Computed values

When a neutral Y monovacancy (next to 3 Se and 3 Te) in Se₂Te₃Y₆ (C2/m, #12) (33-site supercell, all Δμ = 0 relative to the elemental phases) is calculated with r2SCAN+rVV10, the formation energy is 1.18 eV.

We ran DFT (PBEsol) on the (100) surface of Ta-Nb-Mo compound TaNb₂Mo₅ (I4/mmm, #139) (6.7 Å thick film) and found that its work function is 4.72 eV.

When Ir incorporated on the Pt sublattice in Sr-Mg-Pt compound SrMg₂Pt (R3m, #160) (substitution level 1/8) is calculated with r2SCAN meta-GGA, the substitution energy is 1.24 eV.

We ran r2SCAN meta-GGA on the Ta-Mo-Co-Ni compound Ta₂MoCo₈Ni (P3m1, #156) and found that its density of states within about 0.4 eV of the Fermi level is 1.133 states/eV per atom, its spin polarisation near the Fermi level is -23.75 % and its largest spin moment on one atom is 1.546 μB.

We ran DFT (PBEsol) on Pb incorporated on the In sublattice (next to 8 In and 4 Y) in Y-Sc-In compound YScIn₆ (P4/mmm, #123) (substitution level 1/24) and found that its density of states within about 0.4 eV of the Fermi level is 0.424 states/eV per atom.

We ran BEEF-vdW on a (001) surface slab of lanthanum rhodium selenide La₃RhSe₂ (~9 Å thick, indexed on the ordered crystal's axes, outermost Se replaced by Te) and found that its density of states within about 0.2 eV of the Fermi level is 0.864 states/eV per atom.

We ran DFT-LDA on Ta substituting for Te in Li2SiTeO6 (R3) (1 in 7) and found that its calculated widest gap near the Fermi level is 3.562 eV and its calculated gap between filled and empty levels is 0.122 eV.

When the (112̄0) surface of U-Pt compound UPt (R3̄m, #166) (7.1 Å thick film) is calculated with DFT-LDA, the net magnetic moment is 0.71 μB/atom.

When the Cr-W-Pt compound Cr₃W₃Pt₂ (R32, #155) is calculated with r2SCAN meta-GGA, the density of states within about 0.4 eV of the Fermi level is 0.785 states/eV per atom, the spin polarisation near the Fermi level is 6.98 % and the largest spin moment on one atom is 1.790 μB.

When BeOsSi (I4mm) is calculated with r2SCAN meta-GGA, the lattice constant a is 2.990 Å and the lattice constant c is 7.596 Å.

We ran r2SCAN+D3(BJ)-ATM on the (110) ordered Sr₂.₅Ca₀.₅Zn₂ surface (P4/mmm, #123) (10.9 Å thick film) and found that its work function is 2.73 eV.

We ran DFT-LDA on neutral antisite Al on the N sublattice (site 2 of 2) in zirconium aluminum nitride Zr₄AlN₃ (P6₃/mmc, #194) (48-site supercell, all Δμ = 0 relative to the elemental phases) (remark: doubtful: it includes the strain energy of another functional's geometry) and found that its formation energy is 6.93 eV.

When the (110) Ag₂CdS₂Se₂Si surface (Fmm2, #42) (14.1 Å thick film) is calculated with PBEsol+D3 (remark: doubtful: it includes the strain energy of another functional's geometry), the surface energy is 0.87 J/m2.

When Y2Pt2In3 (C2/m) is calculated with PET-OMAD-S (machine-learned potential), the bulk modulus is 93 GPa.

When Ag substituting for Mg in Mg2Sc3Cu (P4/mmm) (1 in 8) is calculated with DFT (PBEsol), the substitution energy is -0.40 eV.

When Te substituting for I in SrCaNI (P63mc) (1 in 8) is calculated with MVS (remark: doubtful: the moment doesn't fit the electron count, so bands are partly filled on this k-mesh), the net spin moment of the cell is 0.570 μB and the largest spin moment on one atom is 0.108 μB.

We ran HSE06 hybrid DFT on the (001) surface of Mg-Rh-Cu compound Mg₅Rh₆Cu (Immm, #71) (6.5 Å thick film) (remark: doubtful: it includes the strain energy of another functional's geometry) and found that its surface energy is 1.79 J/m2.

We ran HSEsol on the (110) surface of Co-Sn compound CoSn₄ (Ccce, #68) (10.9 Å thick film) and found that its calculated band gap is 0.00 eV.

When Co incorporated on the Sb sublattice in famatinite Cu₃S₄Sb (substitution level 1/4) is calculated with HSE06 hybrid DFT (remark: doubtful), the net spin moment of the cell is 0.151 μB.

When the Co-Pt compound Co₇Pt₆ (R3̄m, #166) is calculated with r2SCAN meta-GGA, the calculated band gap is 0.00 eV.

We ran HSE06 hybrid DFT on the (112̄0) surface of titanium chromium aluminum nitride Ti₄CrAlN₂ (P6̄m2, #187) (7.3 Å thick film) (remark: doubtful) and found that its largest spin moment on one atom is 3.873 μB.

When neutral antisite Pt on the Ge sublattice in zirconium platinum germanide Zr₆PtGe₂ (P31m, #157) (27-site supercell, all Δμ = 0 relative to the elemental phases) is calculated with rev-vdW-DF2 (remark: doubtful: it includes the strain energy of another functional's geometry), the formation energy is 0.46 eV.

When C₂Hf₃N₃Ti₂ (Imm2, #44) is calculated with DFT (PBEsol), the formation energy is -1.54 eV/atom.

When Ga₂In₅PSb₆ (Cm, #8) is calculated with r2SCAN meta-GGA, the lattice constant a is 7.771 Å, the lattice constant b is 4.487 Å and the lattice constant c is 25.83 Å.